DFT results

1. K2NaDyF6 [I4/m]: r²SCAN nearest-neighbour Dy–F distance 2.16 Å, nearest-neighbour Na–F distance 2.26 Å, nearest-neighbour K–F distance 2.73 Å
2. orthorhombic CeNi2Al5 [Immm, no. 71]: r²SCAN nearest-neighbour Ni–Al distance 2.27 Å, nearest-neighbour Ce–Ni distance 3.19 Å
3. monoclinic Ca3CeMn4O12 [Pm, no. 6]: r²SCAN+U nearest-neighbour Mn–O distance 1.91 Å, nearest-neighbour Ce–O distance 2.28 Å, nearest-neighbour Ca–O distance 2.31 Å
4. tetragonal Ti3RuIr2 [P4/mmm, no. 123]: r²SCAN nearest-neighbour Ti–Ru distance 2.63 Å, nearest-neighbour Ti–Ir distance 2.67 Å